Simulation summary

| Crystal | System | Theory | Remark | Result |
|---|---|---|---|---|
| a free-standing (-111) film of 6 cation layers cut from monoclinic (P21/c) HfO2 | with 2 H2O taken up on each face, doped with 1 Si for Hf per 44 Å² cell, dopants in the outermost cation layer | r2SCAN+rVV10 | not checked against measurements; includes a lasting rearrangement of the host; sensitive to the arrangement of H | change on doping in the vacuum-level step (face near the dopants minus far face) 0.87 eV |
| unsupported (001) nanosheet comprising 6 cationic layers of orthorhombic Pca21-Hf0.5Zr0.5O2 | polar axis c, Hf and Zr in alternate planes, 1×2 cell, with 2 × (OH⁻ added on the positive face and H⁺ added on the negative face), doped with 2 Nd for Hf and 1 O vacancy per 53 Å² cell, dopants in the outermost cation layer at the polarization's positive face | PBEsol on r2SCAN+rVV10 geometries | not checked against measurements; includes a lasting rearrangement of the host; sensitive to the arrangement of H | change on doping in the vacuum-level step (polarization's positive face minus polarization's negative face) -0.35 eV |
| unsupported (111) nanosheet comprising 6 cationic layers of orthorhombic Pca21-HfO2 | polar axis c, with 1 × (OH⁻ added on the positive face and H⁺ added on the negative face), doped with 2 N for O and 1 O vacancy per 45 Å² cell, dopants in the middle layers | PBEsol on r2SCAN+rVV10 geometries | not checked against measurements; the doped film is only metastable; sensitive to the arrangement of H; its sign can depend on which middle layer the dopants took | change on doping in the vacuum-level step (polarization's positive face minus polarization's negative face) 0.10 eV |
| freestanding (0001)-oriented film of wurtzite AlN (P63mc, 7 cation layers thick) | 2×2 cell, with 3 × (OH⁻ added on the positive face and H⁺ added on the negative face), doped with 1 In for Al per 33 Å² cell, dopants in the outermost cation layer at the polarization's negative face | r2SCAN+rVV10 | not checked against measurements; sensitive to the arrangement of H | change on doping in the vacuum-level step (polarization's positive face minus polarization's negative face) 0.01 eV |
| vacuum-separated ZrO2 (-111) slab containing 6 cation layers and constructed from the monoclinic structure (space group P21/c) | with 2 H2O taken up on each face, doped with 1 Si for Zr per 44 Å² cell, dopants in the second cation layer | r2SCAN on r2SCAN+rVV10 geometries | not checked against measurements; sensitive to the arrangement of H | change on doping in the vacuum-level step (face near the dopants minus far face) -0.58 eV |
| a free-standing (111) film of 6 cation layers cut from polar orthorhombic (Pca21) Hf0.5Zr0.5O2 | polar axis c, Hf and Zr in alternate planes, with 1 × (OH⁻ added on the positive face and H⁺ added on the negative face), doped with 2 N for O and 1 O vacancy per 45 Å² cell, dopants in the outermost cation layer at the polarization's negative face | PBEsol on r2SCAN+rVV10 geometries | not checked against measurements; includes a lasting rearrangement of the host; sensitive to the arrangement of H | change on doping in the vacuum-level step (polarization's positive face minus polarization's negative face) -0.28 eV |
| unsupported (101) nanosheet comprising 6 cationic layers of t-HfO2 (P42/nmc) | indexed on a 3.6 × 3.6 × 5.2 Å cell, with 2 H2O taken up on each face, doped with 1 Al for Hf and 1 interstitial H per 45 Å² cell, dopants in the outermost cation layer at the face with the lower vacuum level before doping | PBEsol on r2SCAN+rVV10 geometries | not checked against measurements; the doped film is only metastable; sensitive to the arrangement of H | change on doping in the vacuum-level step (face with the higher vacuum level before doping minus face with the lower vacuum level before doping) 0.28 eV |
| a free-standing (111) film of 6 cation layers cut from polar orthorhombic (Pca21) HfO2 | polar axis c, with 1 × (OH⁻ added on the positive face and H⁺ added on the negative face), doped with 1 La for Hf and 1 interstitial H per 45 Å² cell, dopants in the middle layers | r2SCAN on r2SCAN+rVV10 geometries | not checked against measurements; sensitive to the arrangement of H; its sign can depend on which middle layer the dopants took | change on doping in the vacuum-level step (polarization's positive face minus polarization's negative face) -0.20 eV |
| a free-standing (001) film of 6 cation layers cut from polar orthorhombic (Pca21) ZrO2 | polar axis c, 1×2 cell, with 2 × (OH⁻ added on the positive face and H⁺ added on the negative face), doped with 1 Ta for Zr and 1 N for O per 53 Å² cell, dopants in the outermost cation layer at the polarization's negative face | r2SCAN on r2SCAN+rVV10 geometries | not checked against measurements; sensitive to the arrangement of H | change on doping in the vacuum-level step (polarization's positive face minus polarization's negative face) -1.14 eV |
| vacuum-separated Hf0.5Zr0.5O2 (001) slab containing 6 cation layers and constructed from the monoclinic structure (space group P21/c) | Hf and Zr in alternate planes, 2×1 cell, bare, doped with 1 Be for Hf and 1 O vacancy per 53 Å² cell, dopants in the middle layers | r2SCAN+rVV10 | not checked against measurements; its sign can depend on which middle layer the dopants took | change on doping in the vacuum-level step (face with the higher vacuum level before doping minus face with the lower vacuum level before doping) 0.32 eV |
| unsupported (010) nanosheet comprising 6 cationic layers of orthorhombic Pca21-HfO2 | polar axis c, 2×1 cell, bare, doped with 2 Gd for Hf and 1 O vacancy per 53 Å² cell, dopants in the middle layers | r2SCAN+rVV10 | not checked against measurements; includes the doped film's leaving its phase; its sign can depend on which middle layer the dopants took | change on doping in the vacuum-level step (face with the higher vacuum level before doping minus face with the lower vacuum level before doping) -0.36 eV |
| unsupported (100) nanosheet comprising 6 cationic layers of orthorhombic Pca21-Hf0.5Zr0.5O2 | polar axis c, Hf and Zr in alternate planes, 1×2 cell, bare, doped with 2 Sm for Hf and 1 O vacancy per 51 Å² cell, dopants in the middle layers | r2SCAN on r2SCAN+rVV10 geometries | not checked against measurements; the doped film is only metastable; includes a rearrangement of a face; its sign can depend on which middle layer the dopants took | change on doping in the vacuum-level step (face with the higher vacuum level before doping minus face with the lower vacuum level before doping) -0.46 eV |
| unsupported (001) nanosheet comprising 6 cationic layers of orthorhombic Pca21-ZrO2 | polar axis c, 1×2 cell, with 2 × (OH⁻ added on the positive face and H⁺ added on the negative face), doped with 2 Dy for Zr and 1 O vacancy per 53 Å² cell, dopants in the middle layers | LDA on r2SCAN+rVV10 geometries | not checked against measurements; the doped film is only metastable; includes a rearrangement of a face; sensitive to the arrangement of H; its sign can depend on which middle layer the dopants took | change on doping in the vacuum-level step (polarization's positive face minus polarization's negative face) -1.35 eV |